Calculated properties

| formula | functional | net magnetic moment μ [μB per atom] |
|---|---|---|
| ε-titanium(II) oxide | r2SCAN+U | 0.00 |